rev-vdW-DF2//r2SCAN+rVV10 predicts that SiH2(NHtBu)2 adsorbed on 4H-SiC(0001), with one H on each top Si atom (coverage 0.64 × 10¹⁴ cm⁻², molecular state) (remark: not checked against measurements) has an adsorption energy (negative if bound) of -0.48 eV.

ωB97M-V//r2SCAN+rVV10 gives trisilylamine adsorbed on α-cristobalite SiO2(101) with 4.9 Si-CH3 per nm² (coverage 0.61 per nm², intact) (remark: not checked against measurements) an adsorption energy (negative if bound) of -0.42 eV.

RPBE//rev-vdW-DF2 predicts that Si-terminated NiSi<sub>2</sub>(111) with 6.1 I per nm² preadsorbed plus a further adsorbed I atom (lateral cell area: 1.15 nm²) (remark: the same calculation in rev-vdW-DF2 missed its lab check on clean surfaces) has an adsorption energy (negative if bound) of -1.15 eV and a change in adsorption energy from the clean surface (positive if weaker) of 0.92 eV.

rev-vdW-DF2 gives NH<sub>3</sub> adsorbed on Ru/Si-terminated CsCl-type RuSi(110) precovered with 6.2 N per nm² (lateral cell area: 0.97 nm²) (remark: this method missed its lab check on clean surfaces; the surface itself rearranges) an adsorption energy (negative if bound) of -1.36 eV and a change in adsorption energy from the clean surface (positive if weaker) of -0.36 eV.

ωB97M-V//r2SCAN+rVV10 predicts that CH<sub>4</sub> adsorbed on bare Ge(111), with adatoms and rest atoms (2×2) (coverage 0.60 × 10¹⁴ cm⁻², molecular state) (remark: the same calculation in r2SCAN+rVV10 missed its lab check) has an adsorption energy (negative if bound) of -0.22 eV.

optB88-vdW//rev-vdW-DF2 gives HfF<sub>4</sub> bound to the Si-terminated (210) face of HfSi (unit cell with b < c < a) (remark: the same calculation in rev-vdW-DF2 missed its lab check) an adsorption energy (negative if bound) of -2.35 eV and a formation energy (against Hf(s), HF(g) and H2(g)) of -9.06 eV.

rev-vdW-DF2 gives (CH₃)₂NNH₂* on Ru(0001) with C5H5 preadsorbed at 1.9 nm⁻² (simulation cell of 1.59 nm² in the surface plane) (remark: this method missed its lab check on clean surfaces) an adsorption energy (negative if bound) of -1.28 eV.

rev-vdW-DF2 gives CH<sub>3</sub>N(CH<sub>3</sub>)CH<sub>2</sub>C(CH<sub>3</sub>)O on NiAl(110) (Al/Ni termination) precovered by 1-dimethylamino-2-propoxide at 2.4 per nm² (1.64 nm² cell, dmap: 1-dimethylamino-2-propoxide) (remark: this method missed its lab check on clean surfaces; the layer has a lower arrangement that the search missed) an adsorption energy (negative if bound) of -0.49 eV.

RPBE//rev-vdW-DF2 gives CH3 adsorbed on Al/Rh-terminated RhAl(110) precovered with 8.9 C per nm² (1.01 nm² cell) (remark: the same calculation in rev-vdW-DF2 missed its lab check on clean surfaces; the surface itself rearranges; the layer rearranges into a lower form than its reference; the layer has a lower arrangement that the search missed; may include a further rebuilding of the surface; the layer is metastable) an adsorption energy (negative if bound) of -2.54 eV.

RPBE//rev-vdW-DF2 predicts that AlH(CH3)2 adsorbed on Al-terminated RuAl(100) precovered with 1.9 dmbd per nm² (1.61 nm² cell, dmbd: 2,3-dimethylbutadiene) (remark: the same calculation in rev-vdW-DF2 missed its lab check on clean surfaces) has an adsorption energy (negative if bound) of -0.70 eV.

rev-vdW-DF2 gives CoCp(CO)2 adsorbed on Co/Si-terminated CoSi(100) precovered with 5.1 I per nm² (lateral cell area: 1.56 nm²) (remark: this method missed its lab check on clean surfaces) an adsorption energy (negative if bound) of -0.57 eV and a change in adsorption energy from the clean surface (positive if weaker) of 1.65 eV.

rev-vdW-DF2 gives CH<sub>3</sub>CH<sub>2</sub>OH on acac-precovered Mo(110) (2.3 acac/nm²) (1.75 nm² cell, acac: acetylacetonate) (remark: this method missed its lab check on clean surfaces; the layer has a lower arrangement that the search missed) an adsorption energy (negative if bound) of -0.92 eV.

r2SCAN+rVV10//rev-vdW-DF2 gives Ti(CH3CH(CH3)O)4 adsorbed on Si-terminated C54-TiSi2(111) precovered with 4.4 I per nm² (lateral cell area: 1.82 nm²) (remark: the same calculation in rev-vdW-DF2 missed its lab check on clean surfaces) an adsorption energy (negative if bound) of -0.83 eV.

HSE06-D3//r2SCAN+rVV10 gives aniline adsorbed on fluorinated α-Al2O3(0001), with 5.1 terminal F and 5.1 bridging F per nm² (coverage 0.73 per nm², intact) (remark: not checked against measurements) an adsorption energy (negative if bound) of -1.55 eV.

HSE06-D3//r2SCAN+rVV10 gives acetic acid adsorbed on fluorinated monoclinic ZrO2(001), with 7.5 bridging F per nm² (coverage 0.93 × 10¹⁴ cm⁻², molecular state) (remark: not checked against measurements) an adsorption energy (negative if bound) of -1.53 eV.

RPBE//rev-vdW-DF2 predicts that TaBr<sub>5</sub> adsorbed on the N(CH<sub>3</sub>)<sub>2</sub>-precovered Si-terminated TaSi<sub>2</sub>(10-12) surface (3.9 N(CH<sub>3</sub>)<sub>2</sub>/nm²) (lateral cell area: 1.53 nm²) (remark: the same calculation in rev-vdW-DF2 missed its lab check on clean surfaces; it may split as it lands) has an adsorption energy (negative if bound) of 0.13 eV.

rev-vdW-DF2//r2SCAN+rVV10 gives MeOH adsorbed on graphite(0001) (coverage 0.77 × 10¹⁴ cm⁻², molecular state) an adsorption energy (negative if bound) of -0.21 eV.

r2SCAN+rVV10 predicts that SiMe2(NMe2)2 adsorbed on amorphous HfO2 with 6.7 F per nm² (coverage 0.84 per nm², intact) (remark: not checked against measurements; one small patch, and a learned potential made the glass; the surface is metastable, as it has a lower form) has an adsorption energy (negative if bound) of -2.00 eV.

r2SCAN+rVV10//rev-vdW-DF2 predicts that atomic I adsorbed on Si-terminated Mo3Si(110) precovered with 7.4 Br per nm² (1.35 nm² cell) (remark: the same calculation in rev-vdW-DF2 missed its lab check on clean surfaces; the layer rearranges into a higher form than its reference, and a lower one may exist) has an adsorption energy (negative if bound) of -1.48 eV and a change in adsorption energy from the clean surface (positive if weaker) of 1.08 eV.

RPBE-D3//r2SCAN+rVV10 predicts that O2 adsorbed on bare anatase TiO2(001) (coverage 0.78 per nm², intact) (remark: not checked against measurements; the real surface's reconstruction is left out; the surface is metastable, as it has a lower form) has an adsorption energy (negative if bound) of -0.06 eV.

r2SCAN+rVV10//rev-vdW-DF2 gives SiH2I2 adsorbed on Si-terminated PtSi(011) (axes b < a < c) precovered with 6.3 I per nm² (1.58 nm² cell) (remark: the same calculation in rev-vdW-DF2 missed its lab check on clean surfaces; the surface itself rearranges) an adsorption energy (negative if bound) of -0.52 eV.

RPBE-D3//r2SCAN+rVV10 gives MoO<sub>2</sub>Cl<sub>2</sub> on an initially clean (110) surface of GaSb (coverage 0.63 × 10¹⁴ cm⁻², molecular state) (remark: the same calculation in r2SCAN+rVV10 missed its lab check) an adsorption energy (negative if bound) of -1.12 eV.

vdW-DF2 predicts that Hf(NMe2)4 on the clean Ag(111) surface (coverage 0.87 × 10¹⁴ cm⁻², molecular state) (remark: the same calculation in r2SCAN+rVV10 missed its lab check) has an adsorption energy (negative if bound) of -0.75 eV.

rev-vdW-DF2//r2SCAN+rVV10 gives Ru(EtCp)2 adsorbed on bare MgO(100) (coverage 0.71 × 10¹⁴ cm⁻², molecular state) (remark: not checked against measurements) an adsorption energy (negative if bound) of -0.65 eV.

rev-vdW-DF2//r2SCAN+rVV10 gives SiHCl<sub>3</sub> on C-type (bixbyite) Y<sub>2</sub>O<sub>3</sub>(111) after fluorination to 3.1 bridging F per square nanometre (coverage 0.52 × 10¹⁴ cm⁻², molecular state) (remark: not checked against measurements; at best metastable, as a reacted form is lower in r2SCAN+rVV10) an adsorption energy (negative if bound) of -1.63 eV.

rev-vdW-DF2//r2SCAN+rVV10 predicts that CH4 adsorbed on GaN(0001), with three Cl for every four top Ga atoms (coverage 0.95 per nm², intact) (remark: not checked against measurements; the slab has an unscreened polarization field) has an adsorption energy (negative if bound) of -0.11 eV.

rev-vdW-DF2 gives RuCp2 adsorbed on Pt(111), with a quarter layer of O in fcc hollows (2×2) (coverage 0.94 × 10¹⁴ cm⁻², molecular state) (remark: not checked against measurements; partly dissociated, with a bond stretched by over 18%; a bond of the surface opens) an adsorption energy (negative if bound) of -1.35 eV.

r2SCAN+rVV10//rev-vdW-DF2 predicts that SiH<sub>4</sub> adsorbed on the CH<sub>3</sub>-precovered Si-terminated NbSi<sub>2</sub>(10-12) surface (7.8 CH<sub>3</sub>/nm²) (lateral cell area: 1.53 nm²) (remark: the same calculation in rev-vdW-DF2 missed its lab check on clean surfaces; the surface itself rearranges; the layer rearranges into a higher form than its reference, and a lower one may exist; may include a further rebuilding of the surface) has an adsorption energy (negative if bound) of -0.28 eV.

r2SCAN+rVV10 predicts that AsH3 adsorbed on fluorinated bixbyite In2O3(111), with 3.4 bridging F per nm² (coverage 0.56 per nm², intact) (remark: not checked against measurements) has an adsorption energy (negative if bound) of -0.73 eV.

rev-vdW-DF2//r2SCAN+rVV10 predicts that PH<sub>3</sub> adsorbed on the clean m-WO<sub>3</sub>(001) surface (coverage 0.92 × 10¹⁴ cm⁻², molecular state) (remark: not checked against measurements) has an adsorption energy (negative if bound) of -0.78 eV.

RPBE//rev-vdW-DF2 gives atomic I adsorbed on Ni/Si-terminated NiSi(111) precovered with 1.9 dmap per nm² (1.54 nm² cell, dmap: 1-dimethylamino-2-propoxide) (remark: the same calculation in rev-vdW-DF2 missed its lab check on clean surfaces; the layer has a lower arrangement that the search missed) an adsorption energy (negative if bound) of -2.94 eV.

optB88-vdW//rev-vdW-DF2 gives Co(CO)<sub>3</sub>(NO) adsorbed on the N(CH<sub>3</sub>)<sub>2</sub>-precovered Si-terminated CoSi<sub>2</sub>(111) surface (2.7 N(CH<sub>3</sub>)<sub>2</sub>/nm²) (lateral cell area: 1.12 nm²) (remark: the same calculation in rev-vdW-DF2 missed its lab check on clean surfaces) an adsorption energy (negative if bound) of -0.82 eV and a change in adsorption energy from the clean surface (positive if weaker) of -0.30 eV.